DFT results

LDA predicts that a Ti_{Bi} center (site 1 of 3) in Bi3SbSe3Te3 (P1) (1 of 9 replaced) (remark: doubtful: the moment doesn't fit the electron count, so bands are partly filled on this k-mesh) has a total magnetization of the cell of 0.700 μB and a maximum local spin moment of 0.652 μB.

r²SCAN gives the (001) face of nickel monosilicide (Pmmn) (4.7 Å thick layer) (remark: doubtful) a N(E) within ~0.2 eV of EF of 0.326 states/eV per atom.